Simulation summary

Within r²SCAN, an O atom (bonded to 1 In and 2 Zn; 2.53 Å from the defect) at interstitial H (charge -1; as a hydroxyl; nearest metals Zn at 2.4 Å, Ga at 2.6 Å, In at 2.6 Å, In at 2.9 Å and Zn at 3.2 Å) in InGaZnO4 in the amorphous state (remark: such values missed their lab check; a learned potential made the glass; it may ionize in a larger cell; metals trap two of the electrons, and in HSE06 such forms are almost never as stable as charge +1; includes a lasting rearrangement of the glass) is found to have a ¹⁷O quadrupolar coupling constant C_Q of 5.49 MHz and a quadrupole asymmetry parameter η of 0.30.
Within r2SCAN with semicore states, an O atom (bonded to 1 In and 2 Zn at 1.90 to 2.06 Å) in a-In–Ga–Zn–O with cation ratio In:Ga:Zn = 1:3:2 (pristine, quenched model 7) (remark: such values missed their lab check; a learned potential made the glass) is found to have a ¹⁷O quadrupolar coupling constant C_Q of 4.78 MHz.
Within HSE06 on r2SCAN geometries, an O atom (bonded to 1 In and 2 Ga; 2.44 Å from the defect) at interstitial H (charge +1; as a hydroxyl; nearest metals Zn at 2.4 Å, Ga at 2.4 Å, In at 2.4 Å, Ga at 2.8 Å and In at 2.8 Å) in a-In–Ga–Zn–O with cation ratio In:Ga:Zn = 1:2:1 (remark: such values missed their lab check; a learned potential made the glass) is found to have a ¹⁷O quadrupolar coupling constant C_Q of 6.41 MHz.
Within HSE06 on r2SCAN geometries, an O atom (bonded to 1 In and 3 Zn at 1.93 to 2.12 Å) in a-InZnO (In:Zn = 1:3) (pristine, quenched model 4) (remark: such values missed their lab check; a learned potential made the glass) is found to have a ¹⁷O quadrupolar coupling constant C_Q of -1.97 MHz.
An O atom (bonded to 1 In, 2 Ga and 1 Zn at 1.88 to 2.28 Å) in a-In–Ga–Zn–O with cation ratio In:Ga:Zn = 2:2:1 (pristine, quenched model 3) was studied in LAK on r2SCAN geometries (remark: such values missed their lab check; a learned potential made the glass), where its ¹⁷O quadrupolar coupling constant C_Q equals 2.90 MHz.
Within LAK on r2SCAN geometries, an O atom (bonded to 1 In and 2 Ga; 3.05 Å from the defect) at an O vacancy holding one H (charge +1; as H on metal; the missing O was bonded to 1 In, 1 Ga and 2 Zn; nearest metals In at 2.0 Å, Zn at 2.3 Å, Zn at 2.4 Å, Ga at 2.7 Å and Zn at 3.5 Å) in a-In–Ga–Zn–O with cation ratio In:Ga:Zn = 1:1:2 (remark: such values missed their lab check; a learned potential made the glass; includes a lasting rearrangement of the glass) is found to have a ¹⁷O quadrupolar coupling constant C_Q of 5.26 MHz.
Within HSE06 on r2SCAN geometries, an O atom (bonded to 3 Ga; 2.89 Å from the defect) at an O vacancy (charge 0; the missing O was bonded to 3 Ga; nearest metals Ga at 1.4 Å, Ga at 1.5 Å, Ga at 2.3 Å, Ga at 3.2 Å and Ga at 3.6 Å) in Ga2O3 in the amorphous state (remark: such values missed their lab check; a learned potential made the glass) is found to have a ¹⁷O quadrupolar coupling constant C_Q of 4.05 MHz.